DFT results

FeLa2MnO6 in No. 225 | PBE | density of electronic states g(E) within roughly 0.2 eV on either side of the Fermi level 0.255 states/eV per atom | near-EF spin polarization -99.44 % | highest spin magnetic moment among all atomic sites 3.416 Bohr magnetons
Se4SnV in No. 10 | PBE+D3(BJ) | density of electronic states g(E) within roughly 0.2 eV on either side of the Fermi level 0.559 states/eV per atom | near-EF spin polarization 45.74 % | highest spin magnetic moment among all atomic sites 0.888 Bohr magnetons
TaNbN in P3m1, -1% uniaxial strain along [0001] | PBE | density of electronic states g(E) within roughly 0.2 eV on either side of the Fermi level 0.388 states/eV per atom | average Fermi velocity 6.297 10⁵ m/s | strain energy per atom 1.343 meV/atom | axial stress under uniaxial loading (tensile positive) -2.943 GPa
AgAlTe2 in P-3m1 | rSCAN | density of electronic states g(E) within roughly 0.2 eV on either side of the Fermi level 0.104 states/eV per atom
CGaNb2 MAX phase in No. 194 | WC | density of electronic states g(E) within roughly 0.2 eV on either side of the Fermi level 0.439 states/eV per atom
F6LiPt in No. 148, under biaxial strain of +1.5% in the (0001) plane, other dimensions fixed | rSCAN | density of electronic states g(E) within roughly 0.2 eV on either side of the Fermi level 0.951 states/eV per atom | strain energy per atom -0.275 meV/atom | avg. in-plane stress (+ = tension) 0.760 GPa
GeSi4C4Sn in R3m, +1.6% biaxial strain in the (0001) plane, other dimensions held | PBE | density of electronic states g(E) within roughly 0.2 eV on either side of the Fermi level 0.118 states/eV per atom | avg. in-plane stress (+ = tension) 5.049 GPa
AlB2-type holmium diboride, under biaxial strain of +2% in the (0001) plane, other dimensions fixed | PBE+U (remark: doubtful) | density of electronic states g(E) within roughly 0.2 eV on either side of the Fermi level 0.313 states/eV per atom | near-EF spin polarization -0.82 %
Fe3Ge in No. 225 | PBE | density of electronic states g(E) within roughly 0.2 eV on either side of the Fermi level 0.831 states/eV per atom | average Fermi velocity 2.934 10⁵ m/s | near-EF spin polarization -19.76 % | Hill shear modulus 57.47 GPa | c11 192.1 GPa | c12 162.8 GPa
Cd2S3TeZn2 in No. 47, at the lattice parameters of Cd2Sn2S3Te | PBEsol | density of electronic states g(E) within roughly 0.2 eV on either side of the Fermi level 0.220 states/eV per atom
N3NbTa5 in No. 8, (001) in-plane biaxial strain of +2% | LDA | density of electronic states g(E) within roughly 0.2 eV on either side of the Fermi level 0.366 states/eV per atom | strain energy per atom 15.02 meV/atom | avg. in-plane stress (+ = tension) 9.308 GPa
BiO2Y2 in No. 139, (001) in-plane biaxial strain of +1.5% | PBE (remark: doubtful) | density of electronic states g(E) within roughly 0.2 eV on either side of the Fermi level 0.127 states/eV per atom